Computed values

We ran HSE06 on neutral Bi_i in BiRh2Ba3O9 (space group #164) (30-atom simulation cell, with respect to the elemental phases) (remark: doubtful: it includes the strain energy of another functional's geometry) and found that its ΔEf is 2.43 eV.
When neutral v_Zr in Zn4ZrY (space group #216) (24-atom simulation cell, with respect to the elemental phases) is calculated with HSE06 (remark: doubtful: it includes the strain energy of another functional's geometry), the ΔEf is 0.55 eV.
When neutral v_Ga in ordered Ga0.4Al0.6Sb (space group #119) (30-atom simulation cell, with respect to the elemental phases) is calculated with r2SCAN+D3(BJ)-ATM (remark: doubtful: it includes the strain energy of another functional's geometry), the ΔEf is 2.99 eV.
When neutral Te_Se (site 2 of 4) in ZrHfSe2Te2 (space group #156) (48-atom simulation cell, with respect to the elemental phases) is calculated with rVV10, the ΔEf is 0.77 eV.
We ran SevenNet-0 (machine-learned potential) on neutral v_Cs (10-fold site) in MnCs3Cl5 (space group #140) (36-atom simulation cell, with respect to the elemental phases) and found that its ΔEf is 3.14 eV.
We ran PBEsol on neutral v_I (site 2 of 2) in LaBrI2 (space group #11) (32-atom simulation cell, with respect to the elemental phases) and found that its ΔEf is 3.02 eV.
We ran r2SCAN on neutral v_Sn in Sn2CaBaO6 (space group #31) (40-atom simulation cell, with respect to the elemental phases) and found that its ΔEf is 11.12 eV.
We ran HSE06 on neutral v_Cr in MnCrNb2 (space group #123) (32-atom simulation cell, with respect to the elemental phases) (remark: doubtful: it includes the strain energy of another functional's geometry) and found that its ΔEf is 1.01 eV.